With rev-vdW-DF2, we obtain for Mg(Sc) (11-fold site) in Ga2Sc5Si (space group Fmmm) (1 out of 20) a density of states within about 0.4 eV of the Fermi level of 1.060 states/eV per atom. With HSE06 hybrid DFT, we obtain for Sc7BiTe2Se2 (space group P1) (far pair) a density of states within about 0.4 eV of the Fermi level of 0.611 states/eV per atom. Calculations on Ir(Al) (11-fold site) in Al3Pt2 (space group P-3m1) (1 out of 27) with DFT-LDA yield a density of states within about 0.4 eV of the Fermi level of 0.259 states/eV per atom. With TM, we obtain for Co(Ir) in rutile IrO2 (12.5% Co doping) a density of states within about 0.4 eV of the Fermi level of 0.486 states/eV per atom. Calculations on neutral Vac(Ca) in VTiCa2O6 (space group C2/m) (40 atoms/cell) with DFT (PBEsol) yield a density of states within about 0.4 eV of the Fermi level of 0.253 states/eV per atom, a spin polarisation near the Fermi level of 26.38 %, a net spin moment of the cell of 1.254 μB and a largest spin moment on one atom of 0.231 μB. Calculations on Hf7C2N5 (space group I4/mmm) with r2SCAN+SOC yield a density of states within about 0.4 eV of the Fermi level of 0.236 states/eV per atom. Calculations on neutral Co(Mo) in AlCo5MoTa (space group Amm2) (32 atoms/cell) with r2SCAN meta-GGA (remark: doubtful: the cells may be in different spin or electronic states, so their differences needn't come from the stated change) yield a density of states within about 0.4 eV of the Fermi level of 0.697 states/eV per atom, a spin polarisation near the Fermi level of -13.65 % and a net spin moment of the cell of 5.66 μB. Calculations on Sc substituting for Ca (10-fold site) in Ca5Pt2 (space group P-1) (1 in 20) with HSE06 hybrid DFT yield a density of states within about 0.4 eV of the Fermi level of 0.476 states/eV per atom. Calculations on neutral V(Fe) in FeYSi (space group P4/nmm) (24 atoms/cell) with r2SCAN meta-GGA yield a density of states within about 0.4 eV of the Fermi level of 0.768 states/eV per atom. With MS1, we obtain for La4SnSbSe2 (space group P2/m) (remark: doubtful) a density of states within about 0.4 eV of the Fermi level of 0.328 states/eV per atom. Calculations on hexagonal GaTe (space group P63/mmc) with HLE17 yield a density of states within about 0.4 eV of the Fermi level of 0.013 states/eV per atom. With HSE06 hybrid DFT, we obtain for AlRu4Sc2Mg (space group P4/mmm) a density of states within about 0.4 eV of the Fermi level of 0.682 states/eV per atom. Calculations on Co2Cu5Al5 (space group P3m1) with DFT (PBEsol) yield a density of states within about 0.4 eV of the Fermi level of 0.532 states/eV per atom, a spin polarisation near the Fermi level of -21.69 % and a largest spin moment on one atom of 1.015 μB. With vdW-DF3-opt2, we obtain for Al4Co2TaTi (space group Pmm2) a density of states within about 0.4 eV of the Fermi level of 0.533 states/eV per atom. With r2SCAN meta-GGA, we obtain for neutral O(i) in Nb4Ta4CN3 (space group P3m1) (48 atoms/cell) a density of states within about 0.4 eV of the Fermi level of 0.402 states/eV per atom. Calculations on neutral V(Nb) in Cu2NbZr3 (space group P4/mmm) (24 atoms/cell) with SOGGA11 yield a density of states within about 0.4 eV of the Fermi level of 1.190 states/eV per atom. With r2SCAN meta-GGA, we obtain for MoTa5 (space group P4/mmm) a density of states within about 0.4 eV of the Fermi level of 1.111 states/eV per atom. Calculations on neutral V(Sr) (10-fold site) in PdSr2Ba2 (space group P4/mmm) (30 atoms/cell) with DFT (PBEsol) yield a density of states within about 0.4 eV of the Fermi level of 0.934 states/eV per atom. With r2SCAN meta-GGA, we obtain for neutral Se(i) in MnCuSrSe3 (space group Cmcm) (36 atoms/cell) a density of states within about 0.4 eV of the Fermi level of 0.385 states/eV per atom, a spin polarisation near the Fermi level of 69.61 %, a net spin moment of the cell of 24.02 μB and a largest spin moment on one atom of 4.282 μB. Calculations on F(N) in Ti4N (space group Cmmm) (1 out of 6) with DFT (PBEsol) yield a density of states within about 0.4 eV of the Fermi level of 0.851 states/eV per atom. Calculations on Fe5Co6Si (space group Immm) with r2SCAN meta-GGA yield a density of states within about 0.4 eV of the Fermi level of 0.384 states/eV per atom, a spin polarisation near the Fermi level of -27.35 %, a shear modulus (Hill average) of 119.9 GPa, a Young's modulus (Hill average) of 300.9 GPa, a largest spin moment on one atom of 3.143 μB and a Poisson's ratio (Hill average) of 0.255. With N12, we obtain for neutral H(i) in PdV2 (space group Fd-3m) (24 atoms/cell) a density of states within about 0.4 eV of the Fermi level of 0.955 states/eV per atom. Calculations on Al2Co4NbTi (space group P-4m2) with SG4 yield a density of states within about 0.4 eV of the Fermi level of 0.839 states/eV per atom. Calculations on Au substituting for Pd in PdPtNi2Ge2 (space group P4mm) (1 in 4) with HSE06 hybrid DFT yield a density of states within about 0.4 eV of the Fermi level of 0.223 states/eV per atom. Calculations on P(B) in hR24-WB3 (1 out of 24) with HISS yield a density of states within about 0.4 eV of the Fermi level of 0.107 states/eV per atom. Calculations on In6AgZnAu4Y4Ca2 (space group Imm2) with r2SCAN+SOC yield a density of states within about 0.4 eV of the Fermi level of 0.348 states/eV per atom. Calculations on neutral V(S) in NpS (space group Pm-3m) (32 atoms/cell) with N12 yield a density of states within about 0.4 eV of the Fermi level of 2.508 states/eV per atom, a spin polarisation near the Fermi level of 84.36 %, a net spin moment of the cell of 73.59 μB and a largest spin moment on one atom of 4.302 μB. With rVV10, we obtain for Ge(Sn) in α-SnO (space group P4/nmm) (1 out of 16) a density of states within about 0.4 eV of the Fermi level of 0.027 states/eV per atom. With vdW-DF-cx, we obtain for Pd(Co) (site 4 of 4) in Co8Ge5Si3 (space group R3) (1 out of 16) a density of states within about 0.4 eV of the Fermi level of 0.395 states/eV per atom. Calculations on Ga substituting for In (5-fold site) in CaAg2In2 (space group Fmmm) (1 in 12) with DFT-LDA yield a density of states within about 0.4 eV of the Fermi level of 0.446 states/eV per atom. Calculations on Pd10Pt2AsP (space group I4/mmm) with OFR2 yield a density of states within about 0.4 eV of the Fermi level of 0.775 states/eV per atom. Calculations on Nb3TaHf3C7 (space group Cm) with rev-vdW-DF2 yield a density of states within about 0.4 eV of the Fermi level of 0.281 states/eV per atom.